First-principles data

| Formula | Space group | Case | Method | Remark | Result |
|---|---|---|---|---|---|
| ordered Si0.5Ge0.25Sn0.25 | No. 42 | at 3 gigapascals | ωB97X | - | computed E_gap 4.4 eV |
| SnZnCu2SeSTe2 | No. 8 | - | r²SCAN | without LO-TO splitting | ω_max(Γ) 284 1/cm |
| lead zinc telluride PbZn3Te4 | No. 160 | - | LDA | - | average volume per atom 31 A^3/atom |
| TiGeO4 | No. 14 | - | r²SCAN | - | shortest distance between titanium and a neighbouring atom 1.940 Å |
| La3Sr2BaN3O3 | No. 8 | - | PBEsol | doubtful: it relaxed to a cell whose proportions differ from the given one's by over 8% | computed E_gap 1.3 eV |
| In2CdSiN4 | No. 121 | - | PBEsol | - | formation energy from the elements -0.3 eV atom⁻¹ |
| calcium bismuth sulfide CaBi2S4 | No. 12 | - | r²SCAN | - | mass per unit volume 4.865 g/cm³; average nearest-neighbor distance 2.700 Å; lattice constant a 13.66 Å; b 4.033 Å; c 7.454 Å; conventional-cell β 103.0 degrees |
| Hf-Au-Zn-In compound HfAuZnIn | No. 216 | - | r²SCAN | - | mean density of states in a window of roughly ±0.2 eV centred on E_F 0.286 states/eV per atom; unscreened plasma energy averaged over polarisation directions 3.825 eV; directionally averaged resistivity–mean free path product 22.00 10⁻¹⁶ Ω m² |
| Mg-Hf-Ni-Pd compound Mg3Hf3NiPd5 | No. 35 | - | optB88-vdW | doubtful: it includes the strain energy of another functional's geometry | formation energy from the elements -0.7 eV atom⁻¹ |
| AlGaNAs | No. 160 | - | r²SCAN | - | lowest optical-branch frequency at the BZ center (negative for an imaginary mode) 57.90 1/cm |
| W-Nb compound W2Nb | No. 63 | +2.4% biaxial strain parallel to (100) | HISS+SOC | - | computed E_gap 0.0 eV |
| TaPd2Cu | I4/mmm | - | WC | - | mean density of states in a window of roughly ±0.2 eV centred on E_F 0.520 states/eV per atom; mean carrier speed at the Fermi energy 2.740 10⁵ m/s |